First-principles data

## thermal ALD of NiSi on Ni/Si-terminated NiSi(111) using Ni(CH<sub>2</sub>CHCH<sub>2</sub>)<sub>2</sub> and then SiH<sub>3</sub>N(CH<sub>3</sub>)<sub>2</sub>, doses: 10 Pa for 2 s then 100 Pa for 10 s, with 5 s purges
a mean-field microkinetic model on RPBE//rev-vdW-DF2 (worse than guessing on published processes) results
remark: this model missed its lab check; growth from the precursor alone may be false; the model has no sink for the precursor's carbon, so any that stays limits growth; unlimited, CVD-like growth from an endless supply of gas, with solid C favoured; the precursor alone deposits more if its residues can form a compound
net Ni growth per cycle (400 °C): 1.7 atoms/nm²
net Si growth per cycle (400 °C): 1.9 atoms/nm²